Simulation summary

## Cu(111) (clean surface), surface Cu atom (bonded to 9 Cu, and to Br and Ge of the adsorbate; level with the adsorbate-free surface's top heavy atom; one of 2 alike) beside reacted GeBr4 (split into Br2Ge (on Cu) and 2 × Br (on Cu)), θ = 1.14 nm⁻²
r²SCAN+rVV10 results
remark: other products may be lower
shortest Cu–Cu bond length: 2.49 Å
longest Cu–Cu bond length: 2.56 Å
substrate–adsorbate bond distance d(Cu–Br): 2.57 Å
substrate–adsorbate bond distance d(Cu–Ge): 2.78 Å